Crystal & Space group & Case & Functional & Remark & net spin moment [μB/atom] \\
\hline
Fe2Ir & C2/m & - & DFT-r2SCAN & - & 2.16 \\
TaMn2Co3 & Cmmm & (010) surface, 6.2 Å film & PBEsol+SOC & - & 1.37 \\
MnC2O6 & R-3 & - & DFT-r2SCAN & - & 0.33 \\
MnIr$_4$ & I4/m & (001)-oriented surface, 5.7 Å thick & DFT-r2SCAN & not the ground state & 0.54 \\
NbCr$_2$Se$_6$ & C2/m & - & rev-vdW-DF2 & - & 0.55 \\
PtV$_2$Te$_6$ & C2/m & - & rVV10 & - & 0.30 \\
YMnNiGe2 & I-4m2 & (100) surface, 4.0 Å film & DFT-r2SCAN & - & 0.83 \\
La$_3$Fe$_2$B$_2$N$_3$ & I4/mmm & (100)-oriented surface, 5.5 Å thick & DFT-PBEsol & - & 0.39 \\
KCrO$_2$ & P6$_3$/mmc & (11$\bar{2}$0)-oriented surface, 4.6 Å thick & DFT-HSE06 & not the ground state & 0.75 \\
Ir$_3$Co$_4$ & R3m & (11$\bar{2}$0)-oriented surface, 5.2 Å thick & DFT-PBEsol & - & 1.05 \\
UBi$_2$ & P4/nmm & - & DFT-r2SCAN & not the ground state & 0.72 \\
CrIr$_2$Rh & I$\bar{4}$m2 & - & DFT-PBEsol & - & 0.28 \\
MnCoFe$_6$Ni$_{16}$ & Cmmm & - & DFT-r2SCAN & - & 1.44 \\
MoFePtNi & I$\bar{4}$m2 & (100)-oriented surface, 5.4 Å thick & DFT-PBEsol & doubtful & 0.45 \\
NpAsTe & P4/nmm & - & DFT (LDA) & - & 1.19 \\
ErMnO3 & Pnma & (001) surface, 5.2 Å film & TASK & - & 1.40 \\